Computed values

Within r2SCAN meta-GGA, LiMnFeIrPt2 [P4/mmm, No. 123] is found to have a shear modulus of 81 GPa and a Young's modulus of 203 GPa. FeHfZrS5 [C2/m, No. 12] was studied in HSE06+D3, where its calculated least direct gap equals 1.56 eV and its density equals 5.04 g/cm³. Na3Os5Pb2 [P-3, No. 147] was studied in r2SCAN meta-GGA, where its volume equals 23.8 Å³/atom. Within r2SCAN+rVV10, MnTi2Se6 [P-31m, No. 162] (element: Mg) is found to have a capacity on filling it with Mg of 83 mAh/g. FeTiO3F [P21, No. 4] was studied in r2SCAN+U, where its formation energy equals -2.70 eV/atom. Within r2SCAN+rVV10, ZnBe2S3 [I4/mmm] is found to have a formation energy of -0.89 eV/atom. Within r2SCAN meta-GGA, Co4Pt4Ga [I4/mmm] is found to have a density of 14.91 g/cm³, an energy above competing phases of 111 meV/atom, a cohesive energy of 5.11 eV/atom and a states at Fermi level of 0.57 per eV per atom. Within r2SCAN meta-GGA, YRhTiO5 [P21, No. 4] is found to have a density of 5.74 g/cm³, an energy above competing phases of 202 meV/atom and a cohesive energy of 6.15 eV/atom. Within r2SCAN+rVV10, AlBSF4 [P-1, No. 2] is found to have a formation energy of -2.88 eV/atom. Sc2BiTe(210) surface [Pbcm, No. 57] was studied in r2SCAN meta-GGA, where its surface energy equals 0.75 J/m2. Na2MgSc2Te5 [P3m1, No. 156] was studied in r2SCAN+rVV10, where its formation energy equals -1.31 eV/atom. Within r2SCAN meta-GGA, Mn2Co3Ga [P63/mmc, No. 194] is found to have a formation energy of -0.18 eV/atom.